Si(110) with one H on each top Si atom versus amorphous SiO2 with 4.1 OH per nm², initial uptake of tricarbonyl(trimethylenemethane)ruthenium with no inhibitor, precursor pressure of 10 Pa by transition-state theory on r2SCAN+rVV10 (no better than guessing on published processes) (remark: this method missed its lab check on sticking probabilities; first steps on ideal surfaces, not a film's selectivity; one patch of a glass that a learned potential made; the limits are for a further step that takes 1 s or no time; the reference surface relaxed to a lower form; the slab has a lower form; this approach missed its lab check on selectivity) → lower limit of log10 of the uptake rate on hydrogen-terminated silicon (110) over that on SiO2 at 250 °C -11.1, lower limit of log10 of the uptake rate on hydrogen-terminated silicon (110) over that on SiO2 at 350 °C -9.0, upper bound on log10 of the ratio of the uptake rate on H-terminated Si(110) to that on SiO2 at 250 °C -7.6, upper bound on log10 of the ratio of the uptake rate on H-terminated Si(110) to that on SiO2 at 350 °C -4.0